scalar-relativistic CCSD(T) gives an isolated neutral O–Ne atom pair (lowest-energy state found, classical scattering from the repulsive branch, as a function of c.m. collision energy) (remark: not checked against measurements) a momentum-transfer cross section (at 100 eV) of 1.49 Å², a momentum-transfer cross section (at 300 eV) of 0.817 Å², a momentum-transfer cross section (at 1000 eV) of 0.354 Å² and a momentum-transfer cross section (at 3000 eV) of 0.127 Å². scalar-relativistic LDA gives an isolated neutral Mg–Cr atom pair (lowest-energy state found, classical scattering from the repulsive branch, as a function of c.m. collision energy) (remark: not checked against measurements) a momentum-transfer cross section (at 100 eV) of 2.97 Å², a momentum-transfer cross section (at 300 eV) of 1.62 Å², a momentum-transfer cross section (at 1000 eV) of 0.732 Å² and a momentum-transfer cross section (at 3000 eV) of 0.333 Å².